Computed values

HSE06 gives the C–N complex (C_Si–Nᵢ) in diamond cubic Si in Fd3̄m (charge 0, spin 1/2, about C1 symmetry, nucleus: Si with 1 N at 1.79 Å and 3 Si at 2.33 to 2.45 Å, 3.05 Å from the atom with the most spin) a local spin population from Voronoi analysis of 0.015 electrons, a s-projected spin magnetization within the atom's PAW sphere of 0.006 electrons, an integrated p spin density inside the atomic PAW sphere of 0.005 electrons and a d-orbital spin population in the atom's PAW sphere of 0.001 electrons.
r²SCAN on HSE06 geometries gives the B–B complex (B_Si–B_Si) in 4H-SiC (4H polytype, charge -1, spin 1/2, on the hexagonal site of Si and the hexagonal site of Si, about C1 symmetry, nucleus: C with 1 B at 1.79 Å and 3 Si at 1.88 to 1.89 Å, 2.72 Å from the atom with the most spin) a local spin population from Voronoi analysis of 0.079 electrons.